Calculated properties

crystal & space group & case & theory & remark & result \\
\hline
CsLiCdTe2 & I-4m2 & (100) surface, 6.9 Å film & hybrid DFT (HSE06) & - & electron affinity χ 2.74 eV \\
Ag2GeSSe2 & Cmc21 & Sb substituting for Ge, 1 in 6 & DFT-LDA & - & computed widest DOS gap near the Fermi level E_F 0.346 eV; computed E_gap (HOMO-LUMO) 0.000 eV \\
trigonal Hf2Zr2TiSe10 & P3m1, #156 & neutral antisite Zr on the Hf sublattice (Zr_Hf) (site 1 of 2), 45-site supercell & mBEEF & - & computed widest DOS gap near the Fermi level E_F 0.388 eV; computed E_gap (HOMO-LUMO) 0.388 eV \\
AlSnS2 & R-3m & neutral S vacancy, 28-atom cell, from the pure elements & r2SCAN+rVV10 & doubtful: it includes the strain energy of another functional's geometry & formation energy E_f 1.57 eV \\
monoclinic MgZn7O8 & C2/m, #12 & Ni substitutional on Zn (Ni_Zn) (site 1 of 4), 1 in every 21 substituted & DFT (PBEsol) & - & energy of substitution 1.60 eV \\
tetragonal CaCoCuGe2 & I-4m2, #119 & - & HSEsol & doubtful: the run may have ended in a false, metastable or unconverged electronic or spin state & average DOS within approximately ±0.4 eV of the Fermi level 0.306 states/eV per atom; spin polarization near E_F -6.29 %; highest spin moment of any atom 1.776 Bohr magnetons \\
tetragonal CaAu2Ge2 & I4/mmm, #139 & neutral antisite Ca on the Au sublattice (Ca_Au), 25-atom supercell, referenced to the pure elements & vdW-DF & doubtful: it includes the strain energy of another functional's geometry & formation energy E_f -0.11 eV \\
monoclinic CaGa4O7 & C2/c, #15 & P substitutional on O (P_O) (site 1 of 4), 1 in every 14 substituted & hybrid DFT (HSE06) & doubtful: the k-mesh, or the interpolation on it, may be too coarse & computed widest DOS gap near the Fermi level E_F 0.956 eV; total spin magnetic moment of the cell 0.000 Bohr magnetons; highest spin moment of any atom 0.000 Bohr magnetons \\